DFT results

| crystal | symmetry | case | functional | calculated band gap [eV] | observed |
|---|---|---|---|---|---|
| graphite (C) | #194 | +0.5% biaxial strain in the (0001) plane | r2SCAN+rVV10 | 0.0 | unstrained C (graphite, P63/mmc): band gap 0.0 eV (0 K) |
| B1 O3 P1 Pb3 | #194 | - | PBEsol | 0.0 | - |
| Pb1 S1 Sn1 Te1 | #160 | - | HSE03 | 0.6 | - |
| Ba2GaTaO6 | Fm-3m | - | GW (G₀W₀@PBE) | 5.4 | - |
| rock-salt NaF | Fm-3m | at 8 GPa | LDA | 6.8 | NaF (Fm-3m) at ambient pressure: band gap 11.5 eV (approximate value) |
| Pb1 S1 Se1 Sn1 | #187 | at 1 GPa | HSE06 | 0.4 | - |
| As2 Ga3 Sb1 | #156 | - | LDA (VWN) | 0.0 | - |
| Nb2S5 | Pmmn | at 4 GPa | SCAN | 0.0 | - |